DFT results

We ran r²SCAN+rVV10 on one Re atom on free-standing monolayer InSe with one Se vacancy in the upper face (where it lands from above, in a periodic sheet of 63 atoms) and found that its highest occupied molecular orbital (HOMO) energy with respect to the vacuum on the atom's side of the sheet is -5.67 eV and its bottom empty electronic level, measured from the vacuum level on the side where the atom sits is -4.93 eV.
When h-BN monolayer, free-standing, with a 21.8° tilt grain boundary of 5- and 7-membered rings with like-atom N-N bonds, and one Sr atom (binding site reached from above, in-plane periodic sheet, 96 atoms per cell excluding the adatom) is calculated with r²SCAN+rVV10 (remark: the cell has a second, opposite boundary), the highest occupied molecular orbital (HOMO) energy with respect to the vacuum on the atom's side of the sheet is -4.02 eV and the bottom empty electronic level, measured from the vacuum level on the side where the atom sits is -1.69 eV.
When one Cd adatom on defective free-standing monolayer 1T-PtSe2 (one Pt vacancy) (binding site reached from above, in-plane periodic sheet, 47 atoms per cell excluding the adatom) is calculated with r²SCAN+rVV10, the highest occupied molecular orbital (HOMO) energy with respect to the vacuum on the atom's side of the sheet is -5.17 eV and the bottom empty electronic level, measured from the vacuum level on the side where the atom sits is -4.42 eV.
We ran HSE06+rVV10 on r²SCAN+rVV10 geometries on one Cs adatom on defective free-standing monolayer 1T-PtSe2 (one Pt vacancy) (binding site reached from above, in-plane periodic sheet, 47 atoms per cell excluding the adatom) and found that its highest occupied molecular orbital (HOMO) energy with respect to the vacuum on the atom's side of the sheet is -4.10 eV and its bottom empty electronic level, measured from the vacuum level on the side where the atom sits is -3.50 eV.
When Ca single atom on defective free-standing 1H-MoSe2 monolayer with a seven-atom vacancy (1 Mo + its 6 Se neighbours) (as adsorbed, periodic sheet model with 74 atoms) is calculated with HSE06+rVV10 on r²SCAN+rVV10 geometries, the highest occupied molecular orbital (HOMO) energy with respect to the vacuum on the atom's side of the sheet is -5.59 eV and the bottom empty electronic level, measured from the vacuum level on the side where the atom sits is -5.05 eV.